DFT results

Q: What does PET-OMat-S (machine-learned potential) give for Ca₆ZrS₈ [No. 225] (remark: without LO-TO splitting)?
A: The maximum zone-center phonon frequency (no LO-TO splitting) is 296 cm-1.

Task: estimate the HISS result for ZrNi5 [Cmmm] (+1.6% uniaxial strain along [010]).
Answer: electronic density of states near the Fermi level (within about 0.2 eV) 0.323 states/eV per atom, strain energy 1.342 meV atom⁻¹ and applied uniaxial stress (σ > 0 for tension) 2.310 GPa

Q: What does DFT (PBEsol) give for calcium nickel nitride [No. 131]?
A: The electrical resistivity at 300 K is 4 μΩ-cm.

Task: estimate the DFT (PBEsol) result for ordered Cd₀.₂₅Zn₀.₇₅Se [No. 160] ((112̄0) in-plane biaxial strain of +2.4%).
Answer: lowest q = 0 optical phonon frequency ν_opt (minus sign if imaginary) 34.85 cm-1

Task: estimate the r2SCAN+D4 result for MgLu3O [Pm-3m] (+3% biaxial strain in the (111) plane, other dimensions held).
Answer: electronic density of states near the Fermi level (within about 0.2 eV) 0.541 states/eV per atom

Q: What does OFR2 give for Mg₂AuAg [No. 225] (initialized in the I4/mmm phase)?
A: The average volume per atom is 17 Å3/atom.

Task: estimate the r2SCAN meta-GGA result for ordered Sr₀.₅Ca₀.₅O [No. 166] ((112̄0) in-plane biaxial strain of -4.5%).
Answer: average volume per atom 15 Å3/atom

Q: What does HSE06 hybrid DFT give for KScTi₂O₆ [No. 44] (at the lattice parameters of KScHf₂O₆)?
A: The average nearest-neighbor distance is 1.973 angstrom and the mean distance between the titanium site and the 6 closest atoms is 2.090 angstrom.

Task: estimate the r2SCAN meta-GGA result for Li2AgAsS4 [I-42m] (+3% biaxial strain in the (100) plane).
Answer: lowest q = 0 optical phonon frequency ν_opt (minus sign if imaginary) 51.87 cm-1, average high-frequency dielectric constant 5.265 and polarization-averaged long-wavelength refractive index 2.295

Q: What does r2SCAN meta-GGA give for TiAlSb [No. 129] (at the lattice parameters of TiGaSb)?
A: The ρ × λ parallel to the c axis is 17.75 10⁻¹⁶ Ω m².

Q: What does r2SCAN meta-GGA give for tristrontium tungstate [No. 12]?
A: The harmonic mean of the directional hole effective masses is 2.541 m_e and the max. Γ phonon freq. (computed cell) is 810.1 cm-1.

Task: estimate the r2SCAN meta-GGA result for LaCuSnS3 [P21/m] (on the lattice of YCuSnS3).
Answer: calculated band gap 1.6 eV

Q: What does r2SCAN meta-GGA give for Sn₂Pb₃Si₃ [No. 35] ((001) in-plane biaxial strain of -1%)?
A: The lowest q = 0 optical phonon frequency ν_opt (minus sign if imaginary) is 12.62 cm-1.

Task: estimate the DFT (PBEsol) result for ScIn4GaN6 [C2/m].
Answer: harmonic mean of the directional hole effective masses 0.578 m_e, G_H 100.4 GPa, Hill-averaged Young's modulus 255.2 GPa, Poisson's ratio from the Hill-averaged bulk and shear moduli 0.271 and v_L (polycrystal) 6.440 km s⁻¹

Task: estimate the DFT (PBEsol) result for MnGe4S2Se3 [R3m] (remark: not the ground state).
Answer: density ρ 5.346 g/cm3, average nearest-neighbor distance 2.648 angstrom, unit cell dimension a 3.841 angstrom, c-axis length 47.15 angstrom and mean distance between the manganese site and the 3 closest atoms 2.510 angstrom

Task: estimate the r2SCAN meta-GGA result for PdGe₂ [No. 58].
Answer: average volume per atom 18 Å3/atom